Calculated properties

At the PET-OMat-S (machine-learned potential) level, CrAs2 (Pa-3) (remark: without LO-TO splitting) shows a highest zone-center phonon frequency of 223 cm⁻¹. At the PBEsol+DMFT level, hexagonal La3RhIn3Sn2 (P-62m) shows a largest lasting moment of a d shell in the paramagnet of 0.071 μB, a largest instantaneous moment of a d shell of 1.206 μB and a mass enhancement of the quasiparticles of 1.035. According to HSE06 hybrid DFT, rhombohedral AgNi2IO6 (R3) (remark: not the ground state) has a formation energy of -0.68 eV per atom. At the GAM level, hexagonal PbAt2 (P63mc) shows a hole mass (harmonic mean over directions) of 0.565 m_e. According to r2SCAN meta-GGA, rhombohedral SrBi2TiO6 (R3) (at p = 12 GPa) has a computed band gap of 3.11 eV. At the GGA-PBEsol level, Ti3VC2P2 (P3m1) shows a density of states within about 0.4 eV of the Fermi level of 0.463 states/eV per atom. At the r2SCAN meta-GGA level, Heusler TiRu2Si ([110] axis strained uniaxially by -0.5%) shows a volume of 13.2 Å³ per atom. According to GGA-PBEsol, cubic AuPAs (P213) has a density of states within about 0.4 eV of the Fermi level of 0.424 states/eV per atom, a shear modulus (Hill average) of 36.31 GPa, a Young's modulus (Hill average) of 98.71 GPa, an elastic constant C11 of 181.0 GPa, an elastic constant C12 of 85.00 GPa and an elastic constant C44 of 30.08 GPa.